Simulation summary

Compound; Space group; System; Method; Result; observed
CuInTeS; I212121; -; r2SCAN+rVV10; "crystal density 5.58 g/cm3; energy relative to competing phases 47 meV/atom; cohesion energy 3.53 eV/atom"; -
TlAsO2; Cc; -; r2SCAN meta-GGA; "crystal density 6.62 g/cm3; energy relative to competing phases -6 meV/atom; cohesion energy 3.81 eV/atom"; -
ZrSbSe; Immm; -; r2SCAN+rVV10; "crystal density 6.94 g/cm3; energy relative to competing phases 16 meV/atom; cohesion energy 4.93 eV/atom; density of states at the Fermi level 0.16 per eV per atom"; -
Al; Fm-3m; -; r2SCAN meta-GGA; "crystal density 2.83 g/cm3; cohesion energy 3.60 eV/atom; density of states at the Fermi level 0.371 per eV per atom"; density = 2.7 g/cm³ (cast), cohesive energy = 3.36 eV per atom (fcc)
CdZn4S5; Imm2; -; r2SCAN meta-GGA; "crystal density 4.30 g/cm3; energy relative to competing phases 11 meV/atom; cohesion energy 3.11 eV/atom"; -
CaNi5; P6/mmm; -; r2SCAN meta-GGA; "crystal density 6.90 g/cm3; energy relative to competing phases 1 meV/atom; cohesion energy 4.30 eV/atom; density of states at the Fermi level 0.87 per eV per atom"; density = 6.61 g/cm³ (CaCu5 type, calculated from lattice parameters)
Mn13Si3; P4mm; -; r2SCAN meta-GGA; "crystal density 6.61 g/cm3; energy relative to competing phases 60 meV/atom; cohesion energy 3.65 eV/atom; density of states at the Fermi level 0.61 per eV per atom"; -
YGa2; P6/mmm; -; r2SCAN+rVV10; "crystal density 6.13 g/cm3; energy relative to competing phases -63 meV/atom; cohesion energy 4.26 eV/atom; density of states at the Fermi level 0.36 per eV per atom"; -
TlTaS3; Pnma; -; r2SCAN+rVV10; "crystal density 6.96 g/cm3; energy relative to competing phases -36 meV/atom; cohesion energy 4.94 eV/atom"; -
Ti3SnO; Cmcm; -; r2SCAN meta-GGA; "crystal density 6.24 g/cm3; energy relative to competing phases 59 meV/atom; cohesion energy 5.34 eV/atom; density of states at the Fermi level 0.69 per eV per atom"; -
ScBr2Cl; C2/m; -; r2SCAN+rVV10; "crystal density 3.43 g/cm3; energy relative to competing phases 6 meV/atom; cohesion energy 4.26 eV/atom"; -
Co2B; I4/mcm; -; r2SCAN meta-GGA; "crystal density 8.29 g/cm3; energy relative to competing phases 11 meV/atom; cohesion energy 5.40 eV/atom; density of states at the Fermi level 0.41 per eV per atom"; density = 8100 kg/m³
C4O2S4; P21/c; -; r2SCAN+rVV10; "crystal density 2.11 g/cm3; energy relative to competing phases 267 meV/atom; cohesion energy 5.02 eV/atom"; -
BiFeO4; I41md; -; r2SCAN+U; "crystal density 7.49 g/cm3; energy relative to competing phases 43 meV/atom"; -
Mg3Ag7Hg2; C2/m; -; r2SCAN meta-GGA; "crystal density 9.34 g/cm3; energy relative to competing phases 11 meV/atom; cohesion energy 2.30 eV/atom; density of states at the Fermi level 0.26 per eV per atom"; -
PbI2Cl2; C2/c; -; r2SCAN+rVV10; "crystal density 4.75 g/cm3; energy relative to competing phases 325 meV/atom; cohesion energy 2.28 eV/atom"; -
Mn2FeGe3; P212121; -; r2SCAN meta-GGA; "crystal density 7.75 g/cm3; energy relative to competing phases 123 meV/atom; cohesion energy 3.80 eV/atom; density of states at the Fermi level 0.56 per eV per atom"; -
CaSc4O6; Cmcm; -; r2SCAN meta-GGA; "crystal density 4.11 g/cm3; energy relative to competing phases 50 meV/atom; cohesion energy 6.67 eV/atom; density of states at the Fermi level 0.32 per eV per atom"; -
rocksalt BaS; -; -; r2SCAN meta-GGA; "crystal density 4.24 g/cm3; energy relative to competing phases -330 meV/atom; cohesion energy 4.92 eV/atom"; density = 4.3 g/cm³ (cubic, 293 K), cohesive energy = 218 kcal/mol, or 4.73 eV per atom
Ti3C2H; P-3m1; -; r2SCAN meta-GGA; "crystal density 4.64 g/cm3; energy relative to competing phases 56 meV/atom; cohesion energy 6.11 eV/atom; density of states at the Fermi level 0.51 per eV per atom"; -
Ca5Sb3; P63/mcm; -; GGA-PBEsol; "crystal density 3.94 g/cm3; energy relative to competing phases -33 meV/atom; density of states at the Fermi level 0.20 per eV per atom"; -
YPt2In; Fm-3m; -; r2SCAN+rVV10; "crystal density 12.94 g/cm3; cohesion energy 5.79 eV/atom; density of states at the Fermi level 0.418 per eV per atom"; -
CaCoN; P42/mmc; -; r2SCAN meta-GGA; "crystal density 4.20 g/cm3; energy relative to competing phases -21 meV/atom; cohesion energy 4.58 eV/atom"; -
Ir2GaB2; Cmmm; no spin; r2SCAN meta-GGA; "crystal density 13.95 g/cm3; cohesion energy 5.79 eV/atom; density of states at the Fermi level 0.286 per eV per atom"; -
AgGa3As2Se2; P-4m2; -; r2SCAN+rVV10; "crystal density 5.51 g/cm3; energy relative to competing phases 18 meV/atom; cohesion energy 3.43 eV/atom"; -
periclase (MgO); -; -; r2SCAN+U; crystal density 3.60 g/cm3; density = 3.6 g/cm³ (periclase, 298 K)
Y4Ni3Al; Pmm2; -; r2SCAN meta-GGA; "crystal density 5.46 g/cm3; energy relative to competing phases 57 meV/atom; cohesion energy 4.62 eV/atom; density of states at the Fermi level 0.65 per eV per atom"; -
Zr2Ni2In; P4/mbm; -; r2SCAN meta-GGA; "crystal density 8.04 g/cm3; energy relative to competing phases -65 meV/atom; cohesion energy 5.16 eV/atom; density of states at the Fermi level 0.56 per eV per atom"; -
Dy3GaS6; Cmc21; -; r2SCAN+rVV10; "crystal density 5.55 g/cm3; energy relative to competing phases -5 meV/atom"; density = 5.58 g/cm³ (orthorhombic, X-ray density)
HfNb2B4; Immm; -; r2SCAN meta-GGA; "crystal density 8.99 g/cm3; energy relative to competing phases 12 meV/atom; cohesion energy 7.22 eV/atom; density of states at the Fermi level 0.14 per eV per atom"; -
Rb2AsS3; P21/c; -; r2SCAN meta-GGA; "crystal density 2.64 g/cm3; energy relative to competing phases 70 meV/atom; cohesion energy 3.10 eV/atom"; -
Y2PtSn; Fm-3m; -; r2SCAN+rVV10; "crystal density 8.60 g/cm3; energy relative to competing phases 192 meV/atom; cohesion energy 5.48 eV/atom; density of states at the Fermi level 0.43 per eV per atom"; -